WSnSe₄ (P6̄m2), with the lattice vectors of WSnS₄; rev-vdW-DF2; calculated band gap 0.0 eV
Hf3IrSi4 (Pm); r²SCAN+rVV10; calculated band gap 0.0 eV
YGa₃O₆ (R3); HSE06@PBE; calculated band gap 4.2 eV
antimony telluride, two-dimensional (2D) nanosheet; LDA; calculated band gap 0.6 eV